Calculations on BaRu2Ga2C (P4/mmm, no. 123) with DFT-r2SCAN yield a DOS at the Fermi level of 0.26 per eV per atom.
With DFT-r2SCAN, we obtain for Pd13Au3 (Amm2) a DOS at the Fermi level of 1.28 per eV per atom.
Calculations on Ta3B2P (P63/mmc, no. 194) with DFT-r2SCAN yield a DOS at the Fermi level of 0.19 per eV per atom.
Calculations on La2Ag3ZnIn4 (P-4m2, no. 115) with DFT-r2SCAN yield a DOS at the Fermi level of 0.50 per eV per atom.
With DFT-r2SCAN, we obtain for NiRhB (F-43m, no. 216) a DOS at the Fermi level of 0.68 per eV per atom.
Calculations on LaIn (P4/mmm, no. 123) with DFT-r2SCAN yield a DOS at the Fermi level of 0.61 per eV per atom.
With r²SCAN+U, we obtain for SrLa2Co3O9 (P-1, no. 2) a DOS at the Fermi level of 0.074 per eV per atom.
Calculations on Pd2Cu2Au3 (C2/m, no. 12) with DFT-r2SCAN yield a DOS at the Fermi level of 0.29 per eV per atom.
Calculations on Ba8IrIn2 (C2/m, no. 12) with DFT-r2SCAN yield a DOS at the Fermi level of 0.74 per eV per atom.
With DFT-r2SCAN, we obtain for Hf4MnCuP2 (Pm, no. 6) a DOS at the Fermi level of 0.39 per eV per atom.
Calculations on SrPt4ZnSb (R-3, no. 148) with DFT-r2SCAN yield a DOS at the Fermi level of 0.21 per eV per atom.
With DFT-r2SCAN, we obtain for MgCuAg2 (I-4m2, no. 119) a DOS at the Fermi level of 0.28 per eV per atom.